First-principles data

## Cu_6 cluster on Si(111):H with each top-layer Si atom bonded to one H, lowest form found, unreacted with the surface
HSE06+D3(BJ)//r²SCAN+rVV10 results
remark: the same calculation in r2SCAN+rVV10 missed its lab check; a larger cell may hold a lower, longer shape; rests on an intact structure that is metastable against reacting with the surface
per-atom atomization energy of the supported cluster, to free atoms and the bare surface: 2.24 eV
E_4 + E_2 − E<sub>N</sub> (adsorbed clusters, N the total number of atoms): 1.77 eV